First-principles data

PBEsol run on polar orthorhombic (Pca21) HfO2 with B on 12.5% of the cation sites and compensating vacancies on 3.12% of the O sites, stress-free, one quasi-random Hf28B4O62 cell, single domain, axis 1 the long one and 3 along the polarization as counted from fluorite (remark: not checked against measurements) finished: elastic stiffness coefficient c44 (Voigt notation) = 63 GPa, elastic stiffness coefficient c55 (Voigt notation) = 62 GPa, elastic stiffness coefficient c66 (Voigt notation) = 69 GPa
r2SCAN run on polar orthorhombic (Pca21) ZrO2, (011) film at 0% biaxial strain, single domain, axis 1 the long one and 3 along the polarization as counted from fluorite (remark: not checked against measurements) finished: elastic stiffness coefficient c44 (Voigt notation) = 86 GPa, elastic stiffness coefficient c55 (Voigt notation) = 84 GPa, elastic stiffness coefficient c66 (Voigt notation) = 122 GPa
LDA run on polar orthorhombic (Pca21) Hf0.5Zr0.5O2 with uncompensated vacancies on 1.56% of the O sites, (111) film at 0% biaxial strain, one quasi-random Hf16Zr16O63 cell, single domain, axis 1 the long one and 3 along the polarization as counted from fluorite (remark: not checked against measurements) finished: elastic stiffness coefficient c44 (Voigt notation) = 91 GPa, elastic stiffness coefficient c55 (Voigt notation) = 98 GPa, elastic stiffness coefficient c66 (Voigt notation) = 137 GPa
r2SCAN run on polar orthorhombic (Pca21) ZrO2 with Sc on 6.25% of the cation sites, compensating vacancies on 1.56% of the O sites and uncompensated vacancies on 1.56% of the O sites, stress-free, one quasi-random Zr30Sc2O62 cell, single domain, axis 1 the long one and 3 along the polarization as counted from fluorite (remark: not checked against measurements) finished: elastic stiffness coefficient c44 (Voigt notation) = 77 GPa, elastic stiffness coefficient c55 (Voigt notation) = 75 GPa, elastic stiffness coefficient c66 (Voigt notation) = 106 GPa
PBEsol run on polar Pca2₁ Hf₀.₅Zr₀.₅O₂ containing Cd on 9.38% of cation sites together with compensating O-site vacancies on 4.69% of O sites, at zero stress, single quasirandom Zr₁₅Hf₁₄Cd₃O₆₁ supercell without domain walls, tensor axes: 1 long axis, 3 along P (P = 0 in fluorite) (remark: not checked against measurements; the polar phase is strongly distorted; a more distorted form of the stress-free polar phase is lower) finished: elastic stiffness coefficient c44 (Voigt notation) = 54 GPa, elastic stiffness coefficient c55 (Voigt notation) = 48 GPa, elastic stiffness coefficient c66 (Voigt notation) = 67 GPa
r²SCAN+rVV10 run on polar Pca2₁ Hf₀.₅Zr₀.₅O₂ containing Mn on 3.12% of cation sites together with compensating O-site vacancies on 1.56% of O sites, at zero stress, single quasirandom Zr₁₆Hf₁₅MnO₆₃ supercell without domain walls, tensor axes: 1 long axis, 3 along P (P = 0 in fluorite) (remark: not checked against measurements) finished: elastic stiffness coefficient c44 (Voigt notation) = 86 GPa, elastic stiffness coefficient c55 (Voigt notation) = 86 GPa, elastic stiffness coefficient c66 (Voigt notation) = 122 GPa
r²SCAN+rVV10 run on polar orthorhombic (Pca21) ZrO2 with Sc on 6.25% of the cation sites and compensating vacancies on 1.56% of the O sites, (001) film at +3% biaxial strain, one quasi-random Zr30Sc2O63 cell, single domain, axis 1 the long one and 3 along the polarization as counted from fluorite (remark: not checked against measurements) finished: elastic stiffness coefficient c44 (Voigt notation) = 72 GPa, elastic stiffness coefficient c55 (Voigt notation) = 47 GPa, elastic stiffness coefficient c66 (Voigt notation) = 78 GPa
r²SCAN+rVV10 run on V,N-codoped polar orthorhombic HfO₂ (Pca2₁) with V on 6.25% of cation sites and N on 3.12% of anion sites, at zero stress, single quasirandom Hf₃₀V₂O₆₂N₂ supercell without domain walls, tensor axes: 1 long axis, 3 along P (P = 0 in fluorite) (remark: not checked against measurements) finished: elastic stiffness coefficient c44 (Voigt notation) = 90 GPa, elastic stiffness coefficient c55 (Voigt notation) = 81 GPa, elastic stiffness coefficient c66 (Voigt notation) = 127 GPa
r2SCAN run on polar Pca2₁ Hf₀.₅Zr₀.₅O₂ containing Cd on 6.25% of cation sites together with compensating O-site vacancies on 3.12% of O sites, at zero stress, single quasirandom Hf₁₅Zr₁₅Cd₂O₆₂ supercell without domain walls, tensor axes: 1 long axis, 3 along P (P = 0 in fluorite) (remark: not checked against measurements) finished: elastic stiffness coefficient c44 (Voigt notation) = 80 GPa, elastic stiffness coefficient c55 (Voigt notation) = 75 GPa, elastic stiffness coefficient c66 (Voigt notation) = 106 GPa
r2SCAN run on polar orthorhombic (Pca21) HfO2 with Sc on 3.12% of the cation sites and Ta on 3.12% of the cation sites, stress-free, one quasi-random Hf30ScTaO64 cell, single domain, axis 1 the long one and 3 along the polarization as counted from fluorite (remark: not checked against measurements) finished: elastic stiffness coefficient c44 (Voigt notation) = 96 GPa, elastic stiffness coefficient c55 (Voigt notation) = 92 GPa, elastic stiffness coefficient c66 (Voigt notation) = 136 GPa
r2SCAN run on polar Pca2₁ HfO₂ containing Lu on 18.8% of cation sites together with compensating O-site vacancies on 4.69% of O sites, at zero stress, single quasirandom Hf₂₆Lu₆O₆₁ supercell without domain walls, tensor axes: 1 long axis, 3 along P (P = 0 in fluorite) (remark: not checked against measurements; the polar phase is strongly distorted; a more distorted form of the stress-free polar phase is lower) finished: elastic stiffness coefficient c44 (Voigt notation) = 64 GPa, elastic stiffness coefficient c55 (Voigt notation) = 58 GPa, elastic stiffness coefficient c66 (Voigt notation) = 86 GPa
LDA run on polar orthorhombic (Pca21) ZrO2 with Al on 3.12% of the cation sites and Ta on 3.12% of the cation sites, stress-free, one quasi-random Zr30AlTaO64 cell, single domain, axis 1 the long one and 3 along the polarization as counted from fluorite (remark: not checked against measurements) finished: elastic stiffness coefficient c44 (Voigt notation) = 84 GPa, elastic stiffness coefficient c55 (Voigt notation) = 89 GPa, elastic stiffness coefficient c66 (Voigt notation) = 124 GPa
HSE06 run on polar orthorhombic (Pca21) HfO2 with Co on 3.12% of the cation sites and compensating vacancies on 1.56% of the O sites, stress-free, one quasi-random Hf31CoO63 cell, single domain, axis 1 the long one and 3 along the polarization as counted from fluorite (remark: not checked against measurements) finished: elastic stiffness coefficient c44 (Voigt notation) = 92 GPa, elastic stiffness coefficient c55 (Voigt notation) = 82 GPa, elastic stiffness coefficient c66 (Voigt notation) = 124 GPa
PBEsol run on Nb,N-codoped polar orthorhombic HfO₂ (Pca2₁) with Nb on 6.25% of cation sites and N on 3.12% of anion sites, at zero stress, single quasirandom Hf₃₀Nb₂O₆₂N₂ supercell without domain walls, tensor axes: 1 long axis, 3 along P (P = 0 in fluorite) (remark: not checked against measurements) finished: elastic stiffness coefficient c44 (Voigt notation) = 90 GPa, elastic stiffness coefficient c55 (Voigt notation) = 91 GPa, elastic stiffness coefficient c66 (Voigt notation) = 130 GPa
HSE06 run on Sc/Nb co-substituted Pca2₁ HfO₂ (Sc on 6.25% of cation sites, Nb on 6.25% of cation sites), at zero stress, single quasirandom Hf₂₈Sc₂Nb₂O₆₄ supercell without domain walls, tensor axes: 1 long axis, 3 along P (P = 0 in fluorite) (remark: not checked against measurements) finished: elastic stiffness coefficient c44 (Voigt notation) = 96 GPa, elastic stiffness coefficient c55 (Voigt notation) = 87 GPa, elastic stiffness coefficient c66 (Voigt notation) = 131 GPa
r2SCAN run on polar orthorhombic (Pca21) ZrO2 with Ce on 6.25% of the cation sites, (111) film at 0% biaxial strain, one quasi-random Zr30Ce2O64 cell, single domain, axis 1 the long one and 3 along the polarization as counted from fluorite (remark: not checked against measurements) finished: elastic stiffness coefficient c44 (Voigt notation) = 83 GPa, elastic stiffness coefficient c55 (Voigt notation) = 78 GPa, elastic stiffness coefficient c66 (Voigt notation) = 113 GPa
LDA run on charge-compensated Al/Ge co-doped polar orthorhombic Hf₀.₅Zr₀.₅O₂ (Pca2_1) with Al on 6.25% and Ge on 3.12% of cation sites and vacancies on 1.56% of O sites, at zero stress, single quasirandom Zr₁₅Hf₁₄Al₂GeO₆₃ supercell without domain walls, tensor axes: 1 long axis, 3 along P (P = 0 in fluorite) (remark: not checked against measurements) finished: elastic stiffness coefficient c44 (Voigt notation) = 73 GPa, elastic stiffness coefficient c55 (Voigt notation) = 60 GPa, elastic stiffness coefficient c66 (Voigt notation) = 103 GPa
LDA run on polar orthorhombic (Pca21) ZrO2 with Ce on 12.5% of the cation sites, (111) film at 0% biaxial strain, one quasi-random Zr28Ce4O64 cell, single domain, axis 1 the long one and 3 along the polarization as counted from fluorite (remark: not checked against measurements) finished: elastic stiffness coefficient c44 (Voigt notation) = 79 GPa, elastic stiffness coefficient c55 (Voigt notation) = 80 GPa, elastic stiffness coefficient c66 (Voigt notation) = 113 GPa
r2SCAN run on polar Pca2₁ Hf₀.₅Zr₀.₅O₂ containing Gd on 12.5% of cation sites together with compensating O-site vacancies on 3.12% of O sites, coherently strained (111) film, 0% biaxial, disorder represented by one Hf₁₄Zr₁₄Gd₄O₆₂ quasirandom cell, single ferroelectric domain, 1-axis long, 3-axis parallel to the fluorite-referenced polarization (remark: not checked against measurements) finished: elastic stiffness coefficient c44 (Voigt notation) = 73 GPa, elastic stiffness coefficient c55 (Voigt notation) = 57 GPa, elastic stiffness coefficient c66 (Voigt notation) = 96 GPa
LDA run on polar orthorhombic (Pca21) Hf0.5Zr0.5O2 with Ti on 6.25% of the cation sites, (001) film at -2% biaxial strain, one quasi-random Hf15Zr15Ti2O64 cell, single domain, axis 1 the long one and 3 along the polarization as counted from fluorite (remark: not checked against measurements) finished: elastic stiffness coefficient c44 (Voigt notation) = 92 GPa, elastic stiffness coefficient c55 (Voigt notation) = 105 GPa, elastic stiffness coefficient c66 (Voigt notation) = 154 GPa
PBEsol run on polar Pca2₁ ZrO₂ containing Pb on 6.25% of cation sites together with compensating O-site vacancies on 3.12% of O sites, at zero stress, single quasirandom Zr₃₀Pb₂O₆₂ supercell without domain walls, tensor axes: 1 long axis, 3 along P (P = 0 in fluorite) (remark: not checked against measurements) finished: elastic stiffness coefficient c44 (Voigt notation) = 76 GPa, elastic stiffness coefficient c55 (Voigt notation) = 74 GPa, elastic stiffness coefficient c66 (Voigt notation) = 97 GPa
PBEsol run on HfO₂ in the polar orthorhombic Pca2₁ phase with Al on 6.25% of the cation sublattice, layered by filling adjacent cation planes ⊥ b in turn, and charge-compensating vacancies on 1.56% of O sites, no applied stress, Hf₃₀Al₂O₆₃ model cell, single-domain crystal, axis convention: 1 the longest axis, 3 parallel to P on the fluorite-referenced branch (remark: not checked against measurements) finished: elastic stiffness coefficient c44 (Voigt notation) = 80 GPa, elastic stiffness coefficient c55 (Voigt notation) = 69 GPa, elastic stiffness coefficient c66 (Voigt notation) = 110 GPa
r²SCAN+rVV10 run on polar o-Hf₀.₅Zr₀.₅O₂ with 6.25% of the cations replaced by Ce, coherently strained (001) film, +3% biaxial, disorder represented by one Hf₁₅Zr₁₅Ce₂O₆₄ quasirandom cell, single ferroelectric domain, 1-axis long, 3-axis parallel to the fluorite-referenced polarization (remark: not checked against measurements) finished: elastic stiffness coefficient c44 (Voigt notation) = 80 GPa, elastic stiffness coefficient c55 (Voigt notation) = 48 GPa, elastic stiffness coefficient c66 (Voigt notation) = 85 GPa
r²SCAN+rVV10 run on polar Pca2₁ Hf₀.₅Zr₀.₅O₂ containing Mg on 3.12% of cation sites together with compensating O-site vacancies on 1.56% of O sites, coherently strained (001) film, 0% biaxial, disorder represented by one Zr₁₆Hf₁₅MgO₆₃ quasirandom cell, single ferroelectric domain, 1-axis long, 3-axis parallel to the fluorite-referenced polarization (remark: not checked against measurements) finished: elastic stiffness coefficient c44 (Voigt notation) = 86 GPa, elastic stiffness coefficient c55 (Voigt notation) = 85 GPa, elastic stiffness coefficient c66 (Voigt notation) = 122 GPa
PBEsol run on polar orthorhombic (Pca21) ZrO2 with Gd on 12.5% of the cation sites, Ge on 6.25% of the cation sites and compensating vacancies on 3.12% of the O sites, stress-free, one quasi-random Zr26Gd4Ge2O62 cell, single domain, axis 1 the long one and 3 along the polarization as counted from fluorite (remark: not checked against measurements; the polar phase is strongly distorted) finished: elastic stiffness coefficient c44 (Voigt notation) = 56 GPa, elastic stiffness coefficient c55 (Voigt notation) = 56 GPa, elastic stiffness coefficient c66 (Voigt notation) = 77 GPa
LDA run on polar Pca2₁ HfO₂ containing Fe on 6.25% of cation sites together with compensating O-site vacancies on 1.56% of O sites, at zero stress, single quasirandom Hf₃₀Fe₂O₆₃ supercell without domain walls, tensor axes: 1 long axis, 3 along P (P = 0 in fluorite) (remark: not checked against measurements) finished: elastic stiffness coefficient c44 (Voigt notation) = 83 GPa, elastic stiffness coefficient c55 (Voigt notation) = 85 GPa, elastic stiffness coefficient c66 (Voigt notation) = 127 GPa
LDA run on polar Pca2₁ Hf₀.₅Zr₀.₅O₂ containing Sr on 3.12% of cation sites together with compensating O-site vacancies on 1.56% of O sites, coherently strained (001) film, -2% biaxial, disorder represented by one Zr₁₆Hf₁₅SrO₆₃ quasirandom cell, single ferroelectric domain, 1-axis long, 3-axis parallel to the fluorite-referenced polarization (remark: not checked against measurements) finished: elastic stiffness coefficient c44 (Voigt notation) = 90 GPa, elastic stiffness coefficient c55 (Voigt notation) = 97 GPa, elastic stiffness coefficient c66 (Voigt notation) = 136 GPa
r²SCAN+rVV10 run on polar orthorhombic (Pca21) ZrO2 with La on 6.25% of the cation sites and compensating vacancies on 1.56% of the O sites, (111) film at 0% biaxial strain, one quasi-random Zr30La2O63 cell, single domain, axis 1 the long one and 3 along the polarization as counted from fluorite (remark: not checked against measurements) finished: elastic stiffness coefficient c44 (Voigt notation) = 82 GPa, elastic stiffness coefficient c55 (Voigt notation) = 76 GPa, elastic stiffness coefficient c66 (Voigt notation) = 107 GPa
LDA run on charge-compensated Y/Ce co-doped polar orthorhombic ZrO₂ (Pca2_1) with Y on 6.25% and Ce on 3.12% of cation sites and vacancies on 1.56% of O sites, at zero stress, single quasirandom Zr₂₉Y₂CeO₆₃ supercell without domain walls, tensor axes: 1 long axis, 3 along P (P = 0 in fluorite) (remark: not checked against measurements) finished: elastic stiffness coefficient c44 (Voigt notation) = 77 GPa, elastic stiffness coefficient c55 (Voigt notation) = 79 GPa, elastic stiffness coefficient c66 (Voigt notation) = 108 GPa
PBEsol run on polar o-ZrO₂ with 6.25% of the cations replaced by Ti, coherently strained (001) film, -3% biaxial, disorder represented by one Zr₃₀Ti₂O₆₄ quasirandom cell, single ferroelectric domain, 1-axis long, 3-axis parallel to the fluorite-referenced polarization (remark: not checked against measurements) finished: elastic stiffness coefficient c44 (Voigt notation) = 84 GPa, elastic stiffness coefficient c55 (Voigt notation) = 98 GPa, elastic stiffness coefficient c66 (Voigt notation) = 147 GPa
LDA run on polar Pca2₁ ZrO₂ containing In on 12.5% of cation sites together with compensating O-site vacancies on 3.12% of O sites, at zero stress, single quasirandom Zr₂₈In₄O₆₂ supercell without domain walls, tensor axes: 1 long axis, 3 along P (P = 0 in fluorite) (remark: not checked against measurements) finished: elastic stiffness coefficient c44 (Voigt notation) = 73 GPa, elastic stiffness coefficient c55 (Voigt notation) = 65 GPa, elastic stiffness coefficient c66 (Voigt notation) = 102 GPa
r²SCAN+rVV10 run on polar Pca2₁ ZrO₂ containing Ni on 9.38% of cation sites together with compensating O-site vacancies on 4.69% of O sites, at zero stress, single quasirandom Zr₂₉Ni₃O₆₁ supercell without domain walls, tensor axes: 1 long axis, 3 along P (P = 0 in fluorite) (remark: not checked against measurements) finished: elastic stiffness coefficient c44 (Voigt notation) = 54 GPa, elastic stiffness coefficient c55 (Voigt notation) = 64 GPa, elastic stiffness coefficient c66 (Voigt notation) = 78 GPa